Simulation summary

compound, symmetry, system, method, result
CdI2-type hafnium(IV) sulfide, -, at 8 GPa, HSE06+D3, lowest Γ-point phonon frequency excluding acoustic modes (imaginary reported as negative) 180.7 cm^-1
CoMoN₂, "P6₃mc, no. 186", -, hybrid DFT (HSE06), DOS within ~0.2 eV of EF 0.098 states/eV per atom; spin polarisation near the Fermi level -40.89 %; maximum site-projected spin moment 2.378 μ_B